First-principles data

formula; space group; system; theory; result
aluminum hafnium zirconium carbide Al4HfZr2C6; R3m, #160; -; r²SCAN; "lattice constant a 3.331 Å; length of lattice vector c 49.09 Å"
strontium indium phosphide SrInP; P4/nmm, #129; -; GGA-PBEsol; "lattice constant a 4.281 Å; length of lattice vector c 9.121 Å; theoretical density 4.638 g/cm³; mean nearest-neighbour distance 2.648 Å; mean bond length at the Sr site for 5-fold coordination 3.027 Å"
Zr3TaSe8; R-3m; -; r2SCAN+D3(BJ); "lattice constant a 7.408 Å; length of lattice vector c 18.98 Å; theoretical density 6.001 g/cm³; mean nearest-neighbour distance 2.634 Å; average interlayer spacing 6.325 Å"
zinc blende cadmium(II) selenide; -; platinum replacing cadmium, 1 in 16; r²SCAN; "lattice constant a 6.105 Å; average distance from the impurity site to the 4 nearest atoms 2.486 Å; relative variation of the volume per atom -1.373 %"
CoZnSn intermetallic; Ama2, #40; -; r²SCAN; "lattice constant a 4.175 Å; cell length b 8.149 Å; length of lattice vector c 5.914 Å; theoretical density 8.023 g/cm³; mean nearest-neighbour distance 2.444 Å; minimum interatomic distance 2.431 Å"
ordered SrAu2Ga1.5Al0.5; C222, #21; palladium replacing gold (site 3 of 3), 1 in 12; r²SCAN; "lattice constant a 6.289 Å; cell length b 6.311 Å; length of lattice vector c 10.67 Å; average distance from the impurity site to the 5 nearest atoms 2.535 Å; relative variation of the volume per atom -0.458 %"
sodium zinc arsenate; I-4, #82; -; r²SCAN; "lattice constant a 5.076 Å; length of lattice vector c 7.761 Å; theoretical density 3.775 g/cm³; mean nearest-neighbour distance 1.831 Å; minimum interatomic distance 1.701 Å"
Ba7Al13 intermetallic; P-3m1, #164; gallium replacing aluminum (6-fold site), 1 in 26; GGA-PBEsol; "lattice constant a 5.951 Å; length of lattice vector c 16.96 Å; average distance from the impurity site to the 6 nearest atoms 3.018 Å; relative variation of the volume per atom -0.148 %"